With HISS, we obtain for an O vacancy near the o-Hf$_{0.5}$Zr$_{0.5}$O$_2$(100)/a-Al$_2$O$_3$ interface (5.1 Å into the amorphous Al2O3 from interface 1, total charge 0, reaction: the O vacancy + H2 → 2 H on its cations) (remark: one path at one site in one model; may include a change elsewhere in the stack; not checked against measurements) an energy of the final state with respect to the neutral site plus free H$_2$ of -1.22 eV.